Crystal & Symmetry & Method & Bulk modulus [GPa] & measured \\
\hline
Mg6PtGa2 & P-62m & PBEsol & 53 & - \\
ordered Cd0.2Zn0.8Te & Imm2 & Stillinger-Weber (force field) & 51 & - \\
2H-gallium phosphide & - & PET-OMAD-S (machine-learned potential) & 77 & GaP (F-43m): bulk modulus = 88.3 GPa \\
ThNa2Br3Cl3 & P31m & PET-OMat-S+D3(BJ) (machine-learned potential) & 12 & - \\
YZrCu2 & Fm-3m & SevenNet-l3i5 (machine-learned potential) & 87 & - \\
Mn3Mo & Immm & PBEsol & 249 & - \\
TiLiNO & Pmmn & PBEsol & 154 & - \\
Cu2Ca3 & P-3m1 & PET-MAD-S 1.6 (machine-learned potential) & 35 & - \\
IrKS2 & R-3m & optB88-vdW & 75 & - \\
LiHfIrSn & F-43m & PET-MAD-S 1.6+D3(BJ) (machine-learned potential) & 142 & - \\
Al9WMo2 & Fmmm & PET-OMAD-S (machine-learned potential) & 132 & - \\
Zn4CuPdLa2 & Amm2 & PBEsol & 81 & - \\